HfCu2Zn (P4/mmm) by r2SCAN => D(E) averaged from about 0.2 eV below to about 0.2 eV above EF 0.767 states/eV per atom, unscreened plasma energy averaged over polarisation directions 6.095 eV, free-carrier plasma energy in the ab plane 5.555 eV, c-axis unscreened plasma energy 7.052 eV, directionally averaged resistivity–mean free path product 7.544 10⁻¹⁶ Ω m², basal-plane ρλ 8.709 10⁻¹⁶ Ω m²
tetragonal ordered MgSe0.2Te0.8 (No. 119), lattice fixed to that of Mg5STe4 by PBEsol => εs 7.7